Formula, Space group, System, Method, Volume that one added Se atom takes up [Å³], Change of the cell's net moment with one Se atom added [μB]
YSi3, I4/mmm, interstitial Se, r²SCAN, 33.0, 0.00